{"formula": "(110) surface of germanium with one F atop every top-layer Ge atom", "case": "etch step (*Ge)(*GeF)2GeF + NH3(g) → (*Ge)(*GeF)2Ge(NH2) + HF(g) (NH3 replacing F), 1.36 nm² surface cell", "xc": "r2SCAN+rVV10", "remark": "not checked against measurements", "adsorption energy before reaction (negative if bound) [eV]": -0.99, "net reaction energy including product desorption, relative to the separated reactants [eV]": 0.17, "most favorable ΔEr among the sites examined, with reactants and products both at infinite separation [eV]": 0.09, "ΔE from separated reactants to adsorbed products, prior to desorption [eV]": -0.33, "reaction energy of the product desorption step [eV]": 0.51}
{"formula": "SiO2(101) (α-cristobalite, 4.9 single silanols/nm²)", "case": "reaction O-W(NtBu)2(NMe2)* + H2 → O-WH(NtBu)2* + HNMe2 (co-reactant's ligand exchange; following O-H* + W(NtBu)2(NMe2)2 → O-W(NtBu)2(NMe2)* + HNMe2; the grafted W is bonded to one O of the surface), 1.63 nm² supercell", "xc": "RPBE//r2SCAN+rVV10", "remark": "not checked against measurements", "reactant adsorption energy (negative if bound) [eV]": 0.00, "energy of the separated products relative to the separated reactants [eV]": 0.42, "E_rxn at the preferred site among those considered (non-interacting reactants to non-interacting products) [eV]": 0.40, "reaction energy ΔEr before product desorption, referenced to the separated reactants [eV]": 0.30, "energy cost of releasing the product molecule from the surface into the gas phase [eV]": 0.11}
{"formula": "Si(111):Br (1 Br per top Si)", "case": "etch step (*Si)3SiBr + H2O(g) → (*Si)3Si(OH) + HBr(g) (H2O replacing Br), 1.15 nm² surface cell", "xc": "rev-vdW-DF2//r2SCAN+rVV10", "remark": "not checked against measurements", "reactant adsorption energy (negative if bound) [eV]": -0.15, "energy of the separated products relative to the separated reactants [eV]": 0.13, "reaction energy before product desorption (relative to isolated reactants) [eV]": -0.18, "energy required to desorb the volatile reaction product [eV]": 0.31}
{"formula": "NH2/NH-terminated a-Si3N4 (4.3 NH2 nm⁻², 4.3 NH nm⁻²)", "case": "etch step (*N)2(*NH)SiF + HF(g) → (*N)(*NH)SiF2 + *NH (HF breaking the Si-N back bond (to *N)), Si center, neighbors before reaction F (1.61 Å), N (1.70 Å), N (1.78 Å) and N (1.82 Å), scission of the 1.78 Å bond, 1.16 nm² cell", "xc": "HSE06-D3(BJ)//r2SCAN+rVV10", "remark": "not checked against measurements; a proton is already shared or passed in the adsorbed state; one patch of a glass that a learned potential made; one site of one small amorphous model; the surface is metastable, as it has a lower form", "reactant adsorption energy (negative if bound) [eV]": -0.71}